{"formula": "reaction Ru(EtCp)(dmpd)* + H* → Ru(EtCp)* + Hdmpd* on Ru(0001)", "case": "Hdmpd: 2,4-dimethyl-1,3-pentadiene, dmpd: 2,4-dimethylpentadienyl", "xc": "harmonic transition-state theory on RPBE//rev-vdW-DF2", "remark": "an adsorbed state has a lower form, perhaps behind a barrier; the path may rise further; only an estimate, as no saddle converged", "lg(kf/s⁻¹) at 200 °C, site-normalised, unit coverages": -2.8, "lg(kf/s⁻¹) at 300 °C, site-normalised, unit coverages": -0.3, "lg(kf/s⁻¹) at 400 °C, site-normalised, unit coverages": 1.6}